Q: What does ωB97X-D3(BJ) give for the gas-phase protolysis Ti(CH3)2Cp2 + HI → Ti(CH3)2CpI + CpH?
A: The newly formed Ti–I bond distance in product 1 is 2.58 angstrom, the first-product Mayer bond order for the newly created Ti–I bond is 1.10, the Hirshfeld charge of Ti in the first product is 0.36 e, the H–C internuclear separation for the new bond in the second-listed product is 1.11 angstrom and the Mayer bond order of the second product's new hydrogen–carbon bond is 0.92.